{"formula": "Al2TaSbO8", "sg": "Cm, #8", "xc": "r²SCAN+rVV10", "calculated smallest direct gap [eV]": 3.810}
{"formula": "strontium hafnium ruthenium oxide Sr2HfRuO6", "sg": "I4/m, #87", "case": "ε_biax = +1% in the (001) plane", "xc": "r2SCAN meta-GGA", "density of states within about 0.2 eV of the Fermi level [states/eV per atom]": 0.269, "spin polarisation near the Fermi level [%]": -100, "largest spin moment on one atom [μB]": 1.480}
{"formula": "Cr3P", "sg": "I-42m", "case": "-2% biaxial strain in the (110) plane", "xc": "DFT (PBE)", "density of states within about 0.4 eV of the Fermi level [states/eV per atom]": 1.000, "mean in-plane stress, positive in tension [GPa]": -10.24}
{"formula": "WMo3SeTe7", "sg": "P3m1, #156", "case": "ε_biax = -0.75% in the (0001) plane", "xc": "PBE0@PBE", "calculated smallest direct gap [eV]": 2.022}
{"formula": "HfTaCN", "sg": "Pmm2", "xc": "DFT (PBE)", "remark": "doubtful: it includes the strain energy of another functional's geometry", "energy relative to the P3m1 order with 25% unlike pairs [meV/atom]": 7.020}
{"formula": "niobium molybdenum sulfide NbMoS4", "sg": "R3m, #160", "xc": "optB88-vdW", "volume [Å³ per atom]": 19}
{"formula": "TiSi (titanium monosilicide)", "sg": "Cmmm, #65", "xc": "DFT (PBE)", "remark": "without LO-TO splitting", "top optical phonon [cm⁻¹]": 352}
{"formula": "intermetallic ScCo3Al9", "sg": "R32, #155", "xc": "DFT (PBE)", "lattice constant a [Å]": 7.192, "lattice constant c [Å]": 27.34}
{"formula": "Sr2PdO3", "sg": "Immm", "xc": "DFT-LDA", "remark": "doubtful: the gap is so narrow that the bands may be crossed or inverted", "calculated smallest direct gap [eV]": 0.510}
{"formula": "GeV2Te4", "sg": "I-4m2, #119", "case": "lattice parameters set to GeSb2Te4 values", "xc": "DFT (PBEsol)", "net moment [μB per atom]": 0.6}
{"formula": "AgAsO2", "sg": "C2", "case": "+0.5% uniaxial strain along [001]", "xc": "PW91", "calculated band gap [eV]": 2.3}
{"formula": "smithsonite (zinc carbonate)", "sg": "R-3c, #167", "case": "ε_biax = +1.6% in the (0001) plane", "xc": "DFT (PBEsol)", "energy relative to the unstrained cell [meV/atom]": 4.190, "mean in-plane stress, positive in tension [GPa]": 4.450}
{"formula": "HfSi3C4", "sg": "P3m1", "xc": "MACE-MPA-0 (machine-learned potential)", "volume [Å³ per atom]": 12}
{"formula": "lanthanum lutetium aluminum oxide LaLuAl2O6", "sg": "P-3m1, #164", "case": "at 3 gigapascals", "xc": "r2SCAN meta-GGA", "calculated smallest direct gap [eV]": 4.452}
{"formula": "strontium titanium lead oxide Sr2TiPbO6", "sg": "I4/m, #87", "xc": "r2SCAN meta-GGA", "mean electron mass [electron masses]": 0.39}
{"formula": "TiSiO4", "sg": "P2", "case": "+3% biaxial strain in the (010) plane", "xc": "PBEsol0", "calculated smallest direct gap [eV]": 5.995}